Computed values

Within CCSD(T)//ωB97X-D3(BJ), the gas-phase protolysis TiI4 + CH3SH → Ti(CH3S)I3 + HI (remark: the same calculation in ωB97M-V missed its lab check on transition metals' reaction enthalpies) is found to have a ΔHr(T = 298 K) of 37.8 kJ/mol.

La-substituted polar orthorhombic HfO2 with La on 6.25% of cation sites and 1.56% of the O sites vacant to compensate it ((111)-oriented film at +1% epitaxial strain, biaxial, one Hf30La2O63 special quasirandom structure, uniform switching through the Pbcm phase, oxygen ions passing through the cation planes) was studied in DFT-r2SCAN (remark: not checked against measurements), where its ΔEsw (switching barrier) equals 168.0 meV per formula unit, its energy of the polarization-reversed state with respect to the starting state, for a fixed dopant arrangement equals 3.4 meV per formula unit and its half the switched polarization along c equals 69.3 μC/cm².

the gas-phase ligand exchange WH3F3 + SiH4 → WH4F2 + SiH3F was studied in ωB97M-V//ωB97X-D3(BJ) (remark: not checked against measurements), where its ΔHr(T = 298 K) equals -0.5 kJ/mol, its free enthalpy of reaction ΔrG at 100 °C and 1 bar equals -2.8 kJ/mol, its free enthalpy of reaction ΔrG at 200 °C and 1 bar equals -3.4 kJ/mol, its free enthalpy of reaction ΔrG at 300 °C and 1 bar equals -3.9 kJ/mol and its free enthalpy of reaction ΔrG at 400 °C and 1 bar equals -4.3 kJ/mol.

the aqueous cleavage of the Si-Si bond of SiH(OSiH3)(SiH3)-SiH3 (a cluster model of silicon's native oxide) by HF2⁻ with NH4⁺ (explicit solvation by 3 extra waters, 1 molar etchant in preassociated form, associative channel) was studied in ωB97M-V/C-PCM//B3LYP-D4 (remark: this method missed its lab check; B3LYP-D4 and ωB97M-V disagree, so the saddle may be misplaced), where its free energy of activation ΔG_act (25 °C, max. rise from reactants or any prior minimum) equals 87.9 kJ/mol and its log₁₀(k_TST/s⁻¹) per bond (25 °C, [preassociated etchant] = 1 M) equals -2.6.